According to RPBE on r²SCAN geometries, one impact of a neutral 75 eV Ar atom on clean Si(100) surface with the p(2×2) buckled-dimer reconstruction (impact along the surface normal, target point offset 0.1 Å from the highest Si, lateral distances 0.10 Å to top Si and 1.82 Å to subsurface Si (1.4 Å deep), substrate temperature 0 K) (remark: not checked against measurements; one trajectory, not a mean) has a permanent energy change of the relaxed substrate and any sputtered or scattered species at rest, referenced to the unbombarded substrate and free projectile of 8.00 eV.